monoclinic (P21/c) Hf0.5Zr0.5O2 with Tm on 6.25% of the cation sites and compensating vacancies on 1.56% of the O sites, stress-free, one quasi-random Hf15Zr15Tm2O63 cell by DFT-LDA -> average clamped static dielectric constant 18.0, lowest principal clamped static permittivity ε^S 15.1, intermediate principal static κ at fixed strain 18.5, maximum principal value of the clamped static dielectric tensor (constant strain) 20.2
polar orthorhombic (Pca21) Hf0.5Zr0.5O2 with La on 12.5% of the cation sites and Mo on 6.25% of the cation sites, stress-free, one quasi-random Hf13Zr13La4Mo2O64 cell by GGA-PBEsol -> average clamped static dielectric constant 29.5, ε_a at fixed strain (static, long axis) 23.2, static dielectric constant along b at fixed strain 33.5, ε_cc(0) at fixed strain, c being the polar axis 31.8
RP-type layered perovskite Ba4Ti3O10, (001) film at -2% biaxial strain, space group Fmm2, the ideal Ruddlesden-Popper cell's axes a ≤ b, single domain at 0 K and fixed strain by GGA-PBEsol (remark: the same calculation in r2SCAN+rVV10 missed its lab check; functionals disagree on whether it's polar; the soft mode is very sensitive to the pseudopotentials; the cell is polar, so this may be a frozen ferroelectric's response) -> mean static dielectric constant ε_0 311, zero-frequency dielectric constant for E ⊥ film plane 60.8, static relative permittivity along the a axis 437, static relative permittivity along the b axis 437, total (ionic + electronic) dielectric constant in the c direction 60.8
Mg-doped BaZrO3 perovskite (1 Mg replacing Ba per 8 f.u.), stress-free, space group Amm2, pseudocubic axes a ≤ b ≤ c, single domain at 0 K and fixed strain by r2SCAN+rVV10 with PBEsol's Born charges and ε∞ (remark: this method missed its lab check; the cell is polar, so this may be a frozen ferroelectric's response) -> mean static dielectric constant ε_0 33.1, static relative permittivity along the a axis 33.9, static relative permittivity along the b axis 32.8, total (ionic + electronic) dielectric constant in the c direction 32.8
La/Sb co-substituted rutile TiO2 (1 La and 1 Sb per 16 f.u., each replacing one Ti), lowest arrangement found, stress-free, space group P1, the ideal rutile cell's axes a ≤ b, single domain at 0 K and fixed strain by r2SCAN+rVV10 with PBEsol's Born charges and ε∞ (remark: this method missed its lab check; the rutile cell is partly reconstructed; the rutile cell can't hold a distortion that may lower it; functionals disagree over twofold along one direction; the cell is polar, so this may be a frozen ferroelectric's response; undoped rutile TiO2 comes out much too soft) -> mean static dielectric constant ε_0 114, static relative permittivity along the a axis 96.5, static relative permittivity along the b axis 100, total (ionic + electronic) dielectric constant in the c direction 146
Sc-substituted SrZrO3 perovskite (2 Sc replacing Zr, 1 O vacancy, 8-f.u. cell), lowest arrangement found, stress-free, space group Pm, pseudocubic axes a ≤ b ≤ c, single domain at 0 K and fixed strain by DFT-LDA (remark: the same calculation in r2SCAN+rVV10 missed its lab check) -> mean static dielectric constant ε_0 27.8, static relative permittivity along the a axis 30.4, static relative permittivity along the b axis 26.3, total (ionic + electronic) dielectric constant in the c direction 26.5
Si/Ce co-substituted Hf0.5Zr0.5O2 (monoclinic, P21/c) with cation fractions of 3.12% and 3.12%, respectively, stress-free, one quasi-random Hf15Zr15SiCeO64 cell by DFT-LDA -> average clamped static dielectric constant 18.5, lowest principal clamped static permittivity ε^S 15.6, intermediate principal static κ at fixed strain 18.8, maximum principal value of the clamped static dielectric tensor (constant strain) 20.9
Y/V co-substituted ZrO2 (monoclinic, P21/c) with cation fractions of 6.25% and 6.25%, respectively, stress-free, one quasi-random Zr28Y2V2O64 cell by r2SCAN meta-GGA -> average clamped static dielectric constant 21.9, lowest principal clamped static permittivity ε^S 17.0, intermediate principal static κ at fixed strain 23.0, maximum principal value of the clamped static dielectric tensor (constant strain) 25.6
monoclinic (P21/c) Hf0.5Zr0.5O2 with La on 6.25% of the cation sites, Gd on 6.25% of the cation sites and compensating vacancies on 3.12% of the O sites, stress-free, one quasi-random Hf14Zr14La2Gd2O62 cell by DFT-LDA -> average clamped static dielectric constant 19.4, lowest principal clamped static permittivity ε^S 16.5, intermediate principal static κ at fixed strain 20.3, maximum principal value of the clamped static dielectric tensor (constant strain) 21.2
anatase TiO2/SnO2 (100) superlattice, 3 and 1 cation planes in turn, stress-free, space group Pmma, the ideal anatase cell's axes, single domain at 0 K and fixed strain by r2SCAN+rVV10 with PBEsol's Born charges and ε∞ (remark: this method missed its lab check) -> mean static dielectric constant ε_0 45.5, total (electronic + ionic) out-of-plane dielectric constant 55.2, static relative permittivity along the a axis 55.2, static relative permittivity along the b axis 60.1, total (ionic + electronic) dielectric constant in the c direction 21.3
monoclinic (P21/c) Hf0.25Zr0.75O2 with Ca on 6.25% of the cation sites and compensating vacancies on 3.12% of the O sites, stress-free, one quasi-random Zr23Hf7Ca2O62 cell by GGA-PBEsol -> average clamped static dielectric constant 19.6, lowest principal clamped static permittivity ε^S 16.4, intermediate principal static κ at fixed strain 20.7, maximum principal value of the clamped static dielectric tensor (constant strain) 21.8
(Zn, La) co-substituted perovskite SrZrO3 (1 Zn on Zr sites and 2 La on Sr sites per 8 formula units), lowest arrangement found, stress-free, space group P1, pseudocubic axes a ≤ b ≤ c, single domain at 0 K and fixed strain by GGA-PBEsol (remark: the same calculation in r2SCAN+rVV10 missed its lab check; the cell is polar, so this may be a frozen ferroelectric's response) -> mean static dielectric constant ε_0 34.8, static relative permittivity along the a axis 35.8, static relative permittivity along the b axis 33.9, total (ionic + electronic) dielectric constant in the c direction 34.6